Calculated properties

formula, space group, method, result
YNi₄Pd₈, I4/mmm, r2SCAN, yttrium 4d density of states at the Fermi energy per eV per yttrium atom 0.24; nickel 3d density of states at the Fermi energy per eV per nickel atom 1.09; palladium 4d density of states at the Fermi energy per eV per palladium atom 0.47
WNi₆Pt₂, P1̄, r2SCAN, tungsten 5d density of states at the Fermi energy per eV per tungsten atom 0.67; nickel 3d density of states at the Fermi energy per eV per nickel atom 1.15; platinum 5d density of states at the Fermi energy per eV per platinum atom 0.57
Ba₃Ni₄Ga₂, C2/m, r2SCAN, barium 5d density of states at the Fermi energy per eV per barium atom 0.53; nickel 3d density of states at the Fermi energy per eV per nickel atom 0.51; gallium 4s density of states at the Fermi energy per eV per gallium atom 0.051; gallium 4p density of states at the Fermi energy per eV per gallium atom 0.64
Nb₄Fe₅Zn, P4/mmm, r2SCAN, niobium 4d density of states at the Fermi energy per eV per niobium atom 0.51; iron 3d density of states at the Fermi energy per eV per iron atom 0.49; zinc 3d density of states at the Fermi energy per eV per zinc atom 0.011
Bi₃Pt₃O₁₁, Pn3̄, r2SCAN, bismuth 6s density of states at the Fermi energy per eV per bismuth atom 0.14; bismuth 6p density of states at the Fermi energy per eV per bismuth atom 0.038; platinum 5d density of states at the Fermi energy per eV per platinum atom 0.63; oxygen 2p density of states at the Fermi energy per eV per oxygen atom 0.31
Pt₂VSe₃, P2₁/m, r2SCAN+rVV10, platinum 5d density of states at the Fermi energy per eV per platinum atom 0.42; vanadium 3d density of states at the Fermi energy per eV per vanadium atom 0.81; selenium 4p density of states at the Fermi energy per eV per selenium atom 0.34
MgIr₂O₆, P321, r2SCAN, iridium 5d density of states at the Fermi energy per eV per iridium atom 0.99; oxygen 2p density of states at the Fermi energy per eV per oxygen atom 0.35
Ba₂NiZnN, P4/mmm, r2SCAN, barium 5d density of states at the Fermi energy per eV per barium atom 0.60; nickel 3d density of states at the Fermi energy per eV per nickel atom 0.35; zinc 3d density of states at the Fermi energy per eV per zinc atom 0.005; nitrogen 2p density of states at the Fermi energy per eV per nitrogen atom 0.20
Y3Zn2Ga, P4/mmm, r2SCAN, yttrium 4d density of states at the Fermi energy per eV per yttrium atom 1.19; zinc 3d density of states at the Fermi energy per eV per zinc atom 0.022; gallium 4s density of states at the Fermi energy per eV per gallium atom 0.040; gallium 4p density of states at the Fermi energy per eV per gallium atom 0.33
V₃RuRh₄, Amm2, r2SCAN, vanadium 3d density of states at the Fermi energy per eV per vanadium atom 1.07; ruthenium 4d density of states at the Fermi energy per eV per ruthenium atom 0.56; rhodium 4d density of states at the Fermi energy per eV per rhodium atom 0.38
Ta4Nb5Pd2, P-1, r2SCAN, tantalum 5d density of states at the Fermi energy per eV per tantalum atom 0.80; niobium 4d density of states at the Fermi energy per eV per niobium atom 0.81; palladium 4d density of states at the Fermi energy per eV per palladium atom 0.37
Au13Si2, P-1, r2SCAN, gold 5d density of states at the Fermi energy per eV per gold atom 0.11; silicon 3p density of states at the Fermi energy per eV per silicon atom 0.54
MgPd₂Zn₂, C2/m, r2SCAN, palladium 4d density of states at the Fermi energy per eV per palladium atom 0.11; zinc 3d density of states at the Fermi energy per eV per zinc atom 0.005
Mg₆Ir₅Cu, Cmmm, r2SCAN, iridium 5d density of states at the Fermi energy per eV per iridium atom 0.71; copper 3d density of states at the Fermi energy per eV per copper atom 0.11
Ca₃Fe₅Sn₃O₁₆, Pm, r2SCAN+U, calcium 3d density of states at the Fermi energy per eV per calcium atom 0.003; iron 3d density of states at the Fermi energy per eV per iron atom 0.27; tin 5s density of states at the Fermi energy per eV per tin atom 0.001; tin 5p density of states at the Fermi energy per eV per tin atom 0.001; oxygen 2p density of states at the Fermi energy per eV per oxygen atom 0.011
Hf₃Si, I4/mmm, r2SCAN, hafnium 5d density of states at the Fermi energy per eV per hafnium atom 0.54; silicon 3p density of states at the Fermi energy per eV per silicon atom 0.22
Ba₃Sn₂N₂, P2₁/m, r2SCAN+rVV10, barium 5d density of states at the Fermi energy per eV per barium atom 0.14; tin 5s density of states at the Fermi energy per eV per tin atom 0.011; tin 5p density of states at the Fermi energy per eV per tin atom 0.28; nitrogen 2p density of states at the Fermi energy per eV per nitrogen atom 0.10
Ti₁₁Co₄Pd₉, Cmmm, r2SCAN, titanium 3d density of states at the Fermi energy per eV per titanium atom 0.99; cobalt 3d density of states at the Fermi energy per eV per cobalt atom 0.38; palladium 4d density of states at the Fermi energy per eV per palladium atom 0.25
ZrTi₆Sn₆, P6/mmm, r2SCAN, zirconium 4d density of states at the Fermi energy per eV per zirconium atom 0.87; titanium 3d density of states at the Fermi energy per eV per titanium atom 0.67; tin 5s density of states at the Fermi energy per eV per tin atom 0.013; tin 5p density of states at the Fermi energy per eV per tin atom 0.14
Y₃Mg₂RuIr₂Zn, Amm2, r2SCAN, yttrium 4d density of states at the Fermi energy per eV per yttrium atom 0.31; ruthenium 4d density of states at the Fermi energy per eV per ruthenium atom 0.49; iridium 5d density of states at the Fermi energy per eV per iridium atom 0.17; zinc 3d density of states at the Fermi energy per eV per zinc atom 0.010
Bi₂Ta₆O₁₉, P6₃/mcm, r2SCAN, bismuth 6s density of states at the Fermi energy per eV per bismuth atom 0.038; bismuth 6p density of states at the Fermi energy per eV per bismuth atom 0.001; tantalum 5d density of states at the Fermi energy per eV per tantalum atom 0.002; oxygen 2p density of states at the Fermi energy per eV per oxygen atom 0.011
CaLaRh5As2, P4/mmm, r2SCAN, calcium 3d density of states at the Fermi energy per eV per calcium atom 0.077; lanthanum 5d density of states at the Fermi energy per eV per lanthanum atom 0.20; lanthanum 4f density of states at the Fermi energy per eV per lanthanum atom 0.023; rhodium 4d density of states at the Fermi energy per eV per rhodium atom 0.52; arsenic 4s density of states at the Fermi energy per eV per arsenic atom 0.030; arsenic 4p density of states at the Fermi energy per eV per arsenic atom 0.16
Nb₄MnRu₃, P4/mmm, r2SCAN, niobium 4d density of states at the Fermi energy per eV per niobium atom 0.79; manganese 3d density of states at the Fermi energy per eV per manganese atom 0.37; ruthenium 4d density of states at the Fermi energy per eV per ruthenium atom 0.58
Mn₄CoIrSi₂, P4̄m2, r2SCAN, manganese 3d density of states at the Fermi energy per eV per manganese atom 0.74; cobalt 3d density of states at the Fermi energy per eV per cobalt atom 0.45; iridium 5d density of states at the Fermi energy per eV per iridium atom 0.33; silicon 3p density of states at the Fermi energy per eV per silicon atom 0.20